First-principles data

Compound & Space group & System & Theory & Result \\
\hline
La4Ge3 & I-43d & - & r2SCAN+rVV10 & heat of formation -1.0 eV atom⁻¹ \\
Sr$_7$Cu$_6$Ti$_6$O$_{17}$S$_6$ & Immm & - & r2SCAN+U & volume per atom 14 Å³ per atom \\
Hg$_{32}$Be$_6$GeTcSe$_{40}$ & P$\bar{4}$ & - & r2SCAN+rVV10 & volumetric mass density 7.63 g cm⁻³; decomposition energy (negative if stable) 76 meV atom⁻¹; cohesive energy per atom 2.36 eV atom⁻¹; density of states at the Fermi level 0.00 per eV per atom \\
CaMg$_{15}$Ge$_{16}$AsN$_{31}$ & P1 & - & DFT (r2SCAN) & compression modulus 150 GPa \\
V$_3$Pd$_{25}$In$_4$ & Fm$\bar{3}$m & - & DFT (r2SCAN) & volume per atom 15 Å³ per atom \\
MgFeIr & P4/nmm & - & DFT (r2SCAN) & compression modulus 96 GPa \\
ZnAl$_2$SnP$_4$ & I$\bar{4}$ & - & DFT (r2SCAN) & volume per atom 22 Å³ per atom \\
Ti$_3$Si$_2$ & P4/mbm & (310) surface & DFT (r2SCAN) & WF 4.1 eV \\